Simulation summary

PdNi2SnIn6 in Pm by DFT-r2SCAN -> density 8.105 g/cm³, mean distance to the nearest neighbour 2.638 Å, lattice constant a 6.462 Å, lattice constant b 4.000 Å, lattice constant c 8.260 Å, β of the conventional cell 98.23 °
TiW3Si2C6 in P3m1 by DFT-r2SCAN -> density 8.354 g/cm³, mean distance to the nearest neighbour 1.960 Å, lattice constant a 3.156 Å, lattice constant c 16.77 Å, mean distance from the W site to its 4 nearest neighbours 2.039 Å
Rb2TiCl5 in P4/mmm by DFT-r2SCAN -> density 2.652 g/cm³, mean distance to the nearest neighbour 2.683 Å, lattice constant a 7.182 Å, lattice constant c 4.807 Å, mean distance from the Cl site to its first shell of neighbours 2.412 Å
V2FeCo3 in C2 by DFT-PBEsol -> density 8.432 g/cm³, mean distance to the nearest neighbour 2.453 Å, lattice constant a 4.288 Å, lattice constant b 7.595 Å, lattice constant c 4.271 Å, β of the conventional cell 108.7 °
Mo2AlCo5 in Amm2 by DFT-PBEsol -> density 9.208 g/cm³, mean distance to the nearest neighbour 2.453 Å, lattice constant a 4.100 Å, lattice constant b 5.163 Å, lattice constant c 8.749 Å, mean distance from the Al site to its 12 nearest neighbours 2.549 Å
VMnCoGe in P4mm by DFT-r2SCAN -> density 8.445 g/cm³, mean distance to the nearest neighbour 2.446 Å, lattice constant a 2.934 Å, lattice constant c 5.422 Å, mean distance from the Mn site to its 14 nearest neighbours 2.641 Å
ZrHfSe2Te2 in P2/m by r2SCAN+rVV10 -> density 6.649 g/cm³, mean distance to the nearest neighbour 2.745 Å, lattice constant a 6.587 Å, lattice constant b 3.874 Å, lattice constant c 6.694 Å, β of the conventional cell 93.01 °
Ga3B2SbN3As3 in P31m by DFT-r2SCAN -> density 5.747 g/cm³, mean distance to the nearest neighbour 1.911 Å, lattice constant a 6.074 Å, lattice constant c 5.601 Å, mean distance from the B site to its first shell of neighbours 1.522 Å
FePt4AgGa2 in P4/mmm by DFT-PBEsol (remark: not the ground state) -> density 15.42 g/cm³, mean distance to the nearest neighbour 2.668 Å, lattice constant a 3.993 Å, lattice constant c 7.317 Å, mean distance from the Pt site to its 14 nearest neighbours 2.877 Å
Pt4NiGa in Cmmm, spins alternating (010) planes by DFT-PBEsol -> density 17.96 g/cm³, mean distance to the nearest neighbour 2.615 Å
Cd4ZnSe3STe in C2, C2 order with 40% unlike pairs by DFT-HSE06 -> density 5.382 g/cm³, mean distance to the nearest neighbour 2.590 Å, lattice constant a 6.075 Å, lattice constant b 30.50 Å, lattice constant c 6.071 Å, β of the conventional cell 90.02 °
Co3AgPt2Sb6 in R-3 by DFT-r2SCAN -> density 10.31 g/cm³, mean distance to the nearest neighbour 2.597 Å, lattice constant a 6.979 Å, lattice constant c 16.10 Å, mean distance from the Pt site to its 8 nearest neighbours 2.752 Å